Calculations on a Zn atom (bonded to 4 O at 1.87 to 2.07 Å) in amorphous In-Zn oxide (In:Zn = 1:3) (defect-free, quenched sample 7) with LAK on r2SCAN geometries (remark: such values missed their lab check; a learned potential made the glass) yield a C_Q(⁶⁷Zn) of -22.2 MHz.

With PBEsol ΔSCF on r2SCAN+rVV10 geometries, we obtain for a surface O atom (bonded to H and Al, and to Si of the adsorbate; accepting an H bond from O, donating an H bond to Cl; 0.2 Å above the adsorbate-free surface's top heavy atom) beside reacted SiMe3Cl (split into C3H9Si (on O) and Cl (on Al)) on hydroxyl-covered α-Al2O3(1-102) bearing 4.1 bridging and 4.1 terminal OH per nm² (θ = 0.82 nm⁻²) (remark: its lab check passed, but had no case like this; other products may be lower) an O 1s binding energy (referenced to the vacuum level of the adsorbate-free surface, calibrated to one measured line) of 537.81 eV and a ΔEB(O 1s) relative to the substrate line of 1.95 eV.

With r2SCAN on r2SCAN+rVV10 geometries, we obtain for an F atom (in ClF2; bonded to Cl; F-Cl 1.64 Å) of reacted ClF3 (split into ClF2 (on O) and F (on Ti)) on clean anatase TiO2(101) (θ = 0.86 nm⁻²) (remark: other products may be lower) a Bader charge on F in the ground state of -0.41 e.

With r2SCAN on r2SCAN+rVV10 geometries, we obtain for a surface Ga atom (bonded to 3 O, and to N of the adsorbate; level with the adsorbate-free surface's top heavy atom; Ga-O 1.78 to 1.88 Å, Ga-adsorbate N 2.05 Å) beside reacted SiMe2(NMe2)2 (split into C4H12NSi (on Ga and O) and C2H6N (on Ga)) on bare (010) β-Ga2O3 (θ = 0.73 nm⁻²) (remark: the surface is metastable, as it has a lower form; other products may be lower) a Bader charge on Ga in the ground state of 1.83 e and a net Bader charge of the core-ionized gallium atom, core-hole charge included of 2.19 e.

Calculations on an F atom (bonded to C, and to Ti of the surface) of intact adsorbed CH3F on bare, unpassivated (100) TiN (θ = 0.86 nm⁻²) with RPBE ΔSCF on r2SCAN+rVV10 geometries (remark: its lab check passed, but had no case like this) yield a BE(F 1s) relative to the Fermi edge with single-line experimental calibration of 687.79 eV.

With ωB97M-V//ωB97X-D3(BJ), we obtain for the gas-phase ion-pair formation e⁻ + CrO2(OEt)2 → CrO2(OEt)⁻ + OEt⁺ (rearranged) + e⁻ (remark: not checked against measurements; far from the other functionals; the double hybrid and the other functionals disagree) a thermochemical threshold at 0 K of 6.35 eV.

Calculations on the reaction Mg* + 2 Cl* + CNCH3(g) → Mg vacancy + MgCl2(CNCH3)(g) at a top Mg atom (originally bonded to 5 Cl) on (10-14) MgCl2 surface (A = 1.56 nm² per surface cell) with r2SCAN+rVV10 (remark: not checked against measurements) yield a net reaction energy per atom removed of 2.27 eV.

With r2SCAN, we obtain for In on Si's site next to Se on Si's site in diamond cubic Si (Fd-3m) (net spin 0 μB at charge +1 and 1 μB at charge 0) (remark: from an extrapolated curve; such barriers missed their lab check, and real ones can be far lower) a classical electron trapping barrier from configuration-coordinate potential energy curves, defect charge +1 before capture of 0.12 eV.

Calculations on an O atom (bonded to 2 In and 1 Ga; 3.48 Å from the defect) at interstitial H (charge -1; as a hydroxyl; nearest metals Ga at 2.4 Å, In at 2.5 Å, In at 2.6 Å, Ga at 2.9 Å and In at 3.1 Å) in amorphous indium gallium zinc oxide with an atomic ratio of In:Ga:Zn = 3:1:1 with r2SCAN (remark: such values missed their lab check; a learned potential made the glass; it may ionize in a larger cell; metals trap two of the electrons, and in HSE06 such forms are almost never as stable as charge +1; includes a lasting rearrangement of the glass) yield an electric quadrupole coupling constant C_Q of the O-17 nucleus of 5.20 MHz and a quadrupolar asymmetry of 0.83.

Calculations on the reaction MoCp2Cl2* → MoCp2Cl* + Cl* on Mo(110) precovered with 11.4 O per nm² (lateral cell area: 1.75 nm²) with harmonic transition-state theory on RPBE//rev-vdW-DF2 (remark: the layer has a lower arrangement that the search missed; the barrier may be far too high, as the path may not begin at the reactant's lowest pose; the layer rearranges into a higher form than its reference, and a lower one may exist; any barrier to entering the layer is left out; no saddle was found on the path; may be too fast, as any rise to the separated fragments isn't counted) yield a log10 γ (reaction probability per gas-phase collision with the surface, no blocking by the layer, 300 °C) of -1.6.

Calculations on a Ga atom (with a share of the trapped electrons; neighbours O at 1.85, 1.89 and 1.91 Å; nearest metal Ga at 2.60 Å; 1.71 Å from the defect) at an O vacancy (charge 0; the missing O was bonded to 3 Ga; nearest metals Ga at 1.4 Å, Ga at 1.7 Å, Ga at 2.4 Å, Ga at 3.5 Å and In at 3.6 Å) in amorphous In-Ga-Zn oxide (In:Ga:Zn = 1:4:1) with LAK on r2SCAN geometries (remark: such values missed their lab check; a learned potential made the glass) yield a quadrupole interaction constant C_Q of the ⁷¹Ga nucleus of -21.6 MHz and a quadrupolar asymmetry of 0.32.

Calculations on a Ti atom (in C9H21O3Ti; bonded to 3 O, and to 3 O of the surface) of the adsorbed product of the step O-H* + Ti(OiPr)4 → O-Ti(OiPr)3* + iPrOH on hydroxylated m-HfO2(-111) termination (per nm²: 2.3 terminal OH, 2.3 μ-OH, 2.3 H2O) (θ = 0.76 nm⁻²) with PBEsol ΔSCF on r2SCAN+rVV10 geometries (remark: not checked against measurements; the product may have lower forms; less sure for a transition metal in a compound) yield a core-level Ti 2p3/2 binding-energy shift (relative to Ti bonded to 4 O in gaseous Ti(OiPr)4) of -0.05 eV.

With DD-PBE0 on HSE06 geometries, we obtain for a pair made of substitutional nitrogen on the oxygen site and substitutional titanium on the hafnium site (N_{O}–Ti_{Hf}) in zircon-type HfSiO4 (charge 0, spin 1/2, about Cs symmetry, nucleus: O with 1 Si at 1.64 Å, 1 Ti at 2.02 Å and 1 Hf at 2.30 Å, 2.91 Å from the atom with the most spin, mean of 2 alike) an a_iso(¹⁷O) of -3.79 MHz, an anisotropic ¹⁷O hyperfine coupling constant b (A∥ = a + 2b) of -2.52 MHz, an oxygen-17 quadrupole coupling constant (QCC) of -3.44 MHz and a site spin magnetisation (Voronoi-cell integration) of 0.014 electrons.

With r2SCAN with half a core hole, we obtain for an O atom (of a hydroxyl; neighbours Ga at 1.85 Å (which has 4 O), Zn at 2.00 Å (4 O), Zn at 2.32 Å (5 O); H at 1.002 Å; 1.0 Å from the defect) at interstitial H (charge +1; as a hydroxyl; nearest metals Zn at 2.2 Å, Ga at 2.5 Å, Zn at 2.5 Å, Zn at 2.9 Å and Ga at 3.0 Å) in amorphous gallium zinc oxide with an atomic Ga:Zn ratio of 1:2 (remark: such values missed their lab check; a learned potential made the glass) an O K-edge XANES onset shift (same atom, with defect minus without) of 1.94 eV and a change in oxygen K-edge X-ray absorption centroid energy from that of the same atom without the defect of 1.25 eV.

Calculations on a shorted capacitor of polar (Pca21) Hf0.5Zr0.5O2 (001) on Ti-ended TiN(111) and under Nb-ended NbN(111) (8 cation planes thick, ordered alloy, rock-salt TiN and rock-salt NbN strained to fit the film, abrupt single-domain model, polarization counted from cubic fluorite, polarized toward the top interface) with RPBE on r2SCAN+rVV10 geometries (remark: the same calculation in HSE06 missed its lab check; an electrode reconstructed; a band edge may be pinned at the Fermi level; electrons in the film probably pin an interface's barrier) yield a conduction-band offset from the electrode Fermi level (P away from the interface) of 0.75 eV, an EC − EF at the interface that the polarisation points towards of 0.29 eV, a hole injection barrier at the electrode from which the polarization points away of 3.39 eV and a φBp at the interface where P points from the film into the electrode of 3.85 eV.

Calculations on substitutional silver on the silicon site (Ag_{Si}) in alpha-quartz SiO2 (No. 154) with r2SCAN (remark: the spin is unsure) yield a number of unpaired spins in charge state +3 of 2.

With optB88-vdW//rev-vdW-DF2, we obtain for the reaction O2* → 2 O* on Ru(0001) precovered with 2.9 PF3 per nm² (1.02 nm² cell) (remark: the same calculation in rev-vdW-DF2 missed its lab check on clean surfaces' barriers; the saddle is mainly another motion than the bond's breaking) a reverse reaction barrier with respect to separately adsorbed products of 3.96 eV.

Calculations on P6_3mc ZnO with a substitutional As_Zn concentration of 5.9×10²⁰ cm⁻³ (1.39% of Zn sites) (dopants neutral and periodically arranged, cell fixed at undoped r2SCAN, Wyckoff site symmetry m, no SOC) with r2SCAN (remark: not checked against measurements; another form is close in energy, and other methods may prefer it) yield a Fermi level position above the CBM (pristine host, same electron density, compensating jellium) of 0.872 eV.

With r2SCAN, we obtain for ordered Zn-for-Ge substitution (1 per 16 Ge sites) in Ge (No. 227) (neutral Ge15Zn supercell, space group F-43m) an average lattice constant a (per host unit cell) of 5.678 angstrom.

With r2SCAN+rVV10, we obtain for Si dangling bond (Ge, O, Si back bonds) near the interface in HfO2/SiO2/Si0.75Ge0.25(001) strained to match Si (0.6 Å into the Si0.75Ge0.25 from interface 1, the upper (001) face of Si0.75Ge0.25 against SiO2, total charge 0, reaction: Si-H + H2S → Si-SH + H2) (remark: one path at one site in one model; an end point may not be fully relaxed; the reactants have a lower arrangement; not checked against measurements) an activation energy of the forward reaction of 3.48 eV.

Calculations on the reaction In* + 3 F* + 3 Hdmae(g) → In vacancy + In(dmae)3(g) + 3 HF(g) (dmae = 2-dimethylaminoethoxide) at a top In atom (originally bonded to 6 F) on (01-12) InF3 surface (A = 1.17 nm² per surface cell) with RPBE//r2SCAN+rVV10 (remark: r2SCAN+rVV10 missed its lab check on which materials etch) yield a net reaction energy per atom removed of 3.94 eV.

Calculations on the abstraction reaction H + Cu(Me-amd) → H2 + Cu(CH3NC(CH3)NCH2) (gas phase) (Me-amd: N,N'-dimethylacetamidinate) with ωB97M-V//ωB97X-D3(BJ) yield an Eckart tunnelling factor κ at 100 °C for the highest TS of 1, an Eckart tunnelling factor κ at 200 °C for the highest TS of 1, an Eckart tunnelling factor κ at 300 °C for the highest TS of 1 and an Eckart tunnelling factor κ at 400 °C for the highest TS of 1.

With r2SCAN+rVV10 on r2SCAN geometries, we obtain for an additional silver atom in the amorphous HfSiO4 matrix (εF = Eg/2, referenced to the VBM) (remark: not checked against measurements; a learned potential made the glass) a thermodynamically stable charge state of 1 e.

Calculations on the product-side complex on the gas-phase ligand-exchange pathway from SiH2ClCH3 + Al(CH3)3 to SiH2(CH3)2 + Al(CH3)2Cl (spin multiplicity 1) with ωB97X-D3(BJ) yield an interatomic distance R(Si-Cl) for the bond cleaved during the reaction of 3.58 angstrom, a Si-Cl MBO (bond broken on reaction) of 0.02, an interatomic distance R(Al-C) for the bond cleaved during the reaction of 3.69 angstrom, an Al-C MBO (bond broken on reaction) of 0.00, a Si-C internuclear distance for the bond formed in going from reactants to products of 1.86 angstrom and a Si-C Mayer bond order (bond formed by the reaction) of 1.14.

Calculations on Al3Sc (Pm-3m) (L12 structure, in biaxial tension in (111), equal strains in the plane, free along its normal) with PBEsol (remark: past the first instability in r2SCAN) yield an average in-plane true stress at 12% biaxial strain of 12.8 GPa, an average in-plane true stress at 14% biaxial strain of 13.3 GPa, an average in-plane true stress at 16% biaxial strain of 13.7 GPa, an average in-plane true stress at 18% biaxial strain of 13.9 GPa, an average in-plane true stress at 20% biaxial strain of 14.1 GPa and an average in-plane true stress at 22% biaxial strain of 14.1 GPa.

With r2SCAN with semicore states, we obtain for a Ga atom (bonded to 5 O at 1.90 to 2.09 Å) in amorphous indium gallium oxide with an atomic In:Ga ratio of 1:1 (quenched sample no. 6, free of defects) (remark: such values missed their lab check; a learned potential made the glass) a quadrupole interaction constant C_Q of the ⁷¹Ga nucleus of 16.8 MHz.

With r2SCAN on PBEsol geometries, we obtain for randomly placed Zr atoms on Al sites in CuAl2 (I4/mcm) (2.9 per 100 lattice sites, or 4% of the Al sites) (remark: many defects may have changed form on relaxing) a Fermi-level DOS per atom of 0.32 states/(eV atom).

With ωB97M-V//ωB97X-D3(BJ), we obtain for the gas-phase ion-pair formation e⁻ + CH2NMe2 → NMe2⁺ (rearranged) + CH2⁻ + e⁻ (parent molecule: dimethylaminomethyl radical) (remark: not checked against measurements) a thermochemical threshold at 0 K of 9.24 eV.

Calculations on an O atom (bonded to 3 In and 1 Zn; 3.74 Å from the defect) at an O vacancy holding two H (charge 0; as two H on metals; the missing O was bonded to 2 In and 1 Ga; nearest metals In at 1.8 Å, In at 2.1 Å, Ga at 2.9 Å, In at 3.2 Å and In at 3.5 Å) in amorphous indium gallium zinc oxide with an atomic ratio of In:Ga:Zn = 10:1:1 with LAK on r2SCAN geometries (remark: such values missed their lab check; a learned potential made the glass) yield an electric quadrupole coupling constant C_Q of the O-17 nucleus of 2.30 MHz.

Calculations on the aqueous reaction H2O2 + H16GeOSi9 (SMILES O[Si]12[SiH2][SiH]3[SiH2][SiH]([SiH2][SiH]([SiH2]3)[GeH2]1)[SiH2]2) → H2O + H16GeO2Si9 (SMILES O[Si]12[O][GeH2][SiH]3[SiH2][SiH]([SiH2][SiH]([SiH2]3)[SiH2]1)[SiH2]2) (1 M undissociated species in pure water, implicit solvent only) with PBE0-D3(BJ)/SMD//B3LYP-D4 (remark: checked against only a few measurements) yield a ΔG at 25 °C of -403.5 kJ mol⁻¹.

With r2SCAN ΔSCF on HSE06 geometries, we obtain for an In atom (bonded to 4 O at 2.05 to 2.07 Å; 3.0 Å from the defect's centre; 5.4 Å into the amorphous InGa3Zn2O8 from the other interface) at an O vacancy with added 2 H (charge +4; 6.2 Å into the amorphous InGa3Zn2O8 from the interface) in a stack of amorphous HfO2 on amorphous InGa3Zn2O8 (remark: atoms' shifts narrowly missed their lab check; one small model of the interface; includes a wider rearrangement of the stack; atoms move off their sites; the passivant doesn't stay bonded at the defect) an In 3d chemical shift from the average binding energy in the bulk-like region of the amorphous InGa3Zn2O8 in the absence of the defect of 0.99 eV.

Calculations on an O atom (bonded to 3 Ga; 2.96 Å from the defect) at an O vacancy holding one H (charge +1; as H on metal; the missing O was bonded to 1 In and 2 Ga; nearest metals Ga at 1.7 Å, In at 2.2 Å, Ga at 2.4 Å, In at 3.2 Å and Ga at 3.6 Å) in amorphous indium gallium oxide with an atomic In:Ga ratio of 1:2 with r2SCAN (remark: not checked against measurements; a learned potential made the glass; without the cell's charged background, about 0.2 eV higher per unit of positive charge; with the core hole its sign may differ) yield an O 1s binding energy shift in the initial-state approximation, relative to the O mean in the pristine film of -0.04 eV and an initial-state O 1s core-level shift (CLS) from the same atom's binding energy in the pristine structure of 0.10 eV.